formula; space group; method; bulk modulus [GPa]
ReGe2; I4/mmm; PBE; 165